According to rev-vdW-DF2, an ordered monolayer of the thiol C18H38S (R-SH → RS* + H*, R = octadecyl, H* on a surface anion) on bare wurtzite ZnO(10-10) (2.98 molecules per nm², 1 per cell) (remark: this kind of calculation missed its lab check; such changes were mostly too negative) has a work function change upon coating (vacuum level shift, no band bending) of -1.18 eV.